HSE06 hybrid DFT run on diamond cubic silicon, Ga-Ga pair (Ga_Si–Ga_Si), charge -1, spin 1/2, about D3d symmetry, nucleus: Si with 4 Si at 2.35 to 2.36 Å, 7.61 Å from the atom with the most spin, mean of 6 alike (remark: the isotropic part lacks core polarization) finished: ²⁹Si principal hyperfine coupling constant (smallest in magnitude) = -1.59 MHz, intermediate-magnitude principal value of the ²⁹Si hyperfine tensor = -1.66 MHz, largest-magnitude principal component of A(²⁹Si) = -4.30 MHz